Calculations on the etch step (*NH)SiF(CH3)2 + H2O(g) → *NH2 + SiF(CH3)2(OH)(g) (H2O breaking the last Si-N back bond) on α-cristobalite SiO2(101) slab terminated by 4.9 single Si–OH groups per nm² of surface (in-plane cell area of 1.63 nm²) with RPBE//r2SCAN+rVV10 (remark: not checked against measurements) yield an adsorption energy E_ads before reaction (negative = exothermic) of -0.20 eV, a ΔE (separated reactants → separated products) of -0.43 eV, a final-state energy relative to the separated reactants (products still adsorbed) of -0.44 eV and a desorption energy of the gas-phase product of 0.01 eV.

With rev-vdW-DF2//r2SCAN+rVV10, we obtain for the etch step (*Ge)SiHCl2 + H2O(g) → *GeH + SiHCl2(OH)(g) (H2O breaking the last Si-Ge back bond) on Ge(111), with one H on each top Ge atom (1.25 nm² cell) (remark: not checked against measurements) an adsorption energy E_ads before reaction (negative = exothermic) of -0.19 eV, a ΔE (separated reactants → separated products) of -0.46 eV, a final-state energy relative to the separated reactants (products still adsorbed) of -0.69 eV and a desorption energy of the gas-phase product of 0.23 eV.